First-principles data

Formula & Space group & Functional & Remark & Energy relative to the composition-weighted average of SnCu and SnAu in their P63/mmc forms [meV atom⁻¹] \\
\hline
Sn$_{4}$CuAu$_{3}$ & P$\bar{3}$m1 & PET-MAD-S 1.6 (machine-learned potential) & doubtful: the cell and its end members may not have kept one structure & -11.37 \\